DFT results

Calculations on the Y3Rh4Hg(11-23) surface in R-3m with r2SCAN yield a work function φ of 3.5 eV.

Calculations on the Mg6IrBi2(10-10) surface in P-62m with r2SCAN yield a work function φ of 4.1 eV.

Calculations on the Sr3Pt4Cd7(112) surface in C2/m with r2SCAN yield a work function φ of 3.5 eV.

Calculations on the (100) surface of Ag5Ga in C2/m with r2SCAN yield a work function φ of 4.6 eV.

With r2SCAN, we obtain for the ScMn2Ga5(116) surface in I4/mmm a work function φ of 4.1 eV.

Calculations on the BaMg5Au2(103) surface in Immm with r2SCAN yield a work function φ of 3.2 eV.

With r2SCAN, we obtain for the (102) surface of Y2SbSe in Pmmn a work function φ of 3.1 eV.

With r2SCAN, we obtain for the La2Rh2Sn(11-1) surface in C2/c a work function φ of 3.2 eV.

With r2SCAN, we obtain for the Pd2InGa(10-11) surface in P6_3/mmc a work function φ of 4.2 eV.

With r2SCAN, we obtain for the Nd3Pd6Sb5(011) surface in Pmmn a work function φ of 4.2 eV.

Calculations on the HfZr5Si4(111) surface in P4/m with r2SCAN yield a work function φ of 4.1 eV.

With r2SCAN, we obtain for the (010) surface of Mn5Co in Cmmm a work function φ of 3.8 eV.